Calculated properties

| crystal | symmetry | functional | remark | result |
|---|---|---|---|---|
| WTmN<sub>3</sub> | C2/c | DFT-HSE06 | 4f levels left out | calculated E<sub>g</sub>^dir 3.40 eV; calculated band gap including spin-orbit coupling 3.21 eV |
| W<sub>6</sub>CdPb<sub>2</sub>S<sub>14</sub>Cl<sub>14</sub> | R-3 | HSE06+D3 | - | calculated E<sub>g</sub>^dir 2.54 eV; calculated band gap including spin-orbit coupling 1.90 eV; calculated density 5.14 g/cm3; energy relative to competing phases 141 meV/atom |
| VBeLiO<sub>4</sub> | I-4 | PBE0 | - | calculated E<sub>g</sub>^dir 6.27 eV; calculated density 2.81 g/cm3; energy relative to competing phases 27 meV/atom |
| BiK<sub>3</sub>O | P2<sub>1</sub>/m | DFT-HSE06 | - | calculated E<sub>g</sub>^dir 1.28 eV |